Simulation summary

| Compound | Symmetry | Case | Functional | Remark | Result |
|---|---|---|---|---|---|
| an O vacancy near the interface of SiO2 on GaN(1-100) | - | 3.9 Å into the amorphous SiO2 from interface 1, at a site bonded to 2 Si | r2SCAN | one site in one model; shallow levels aren't counted | stable charge with the Fermi level at the VBM of GaN 2 e; stable charge with the Fermi level at the CBM of GaN 0.00 e |
| tetragonal ordered Mg₀.₅Zn₀.₅Se | #115 | Cr dopant on a Zn site, an ordered alloy | HSE06 | - | distance from the Cr atom to its nearest neighbour, Se (charge +1) 2.43 Å; displacement of the Cr atom from the lattice site (charge +1) 0.13 Å |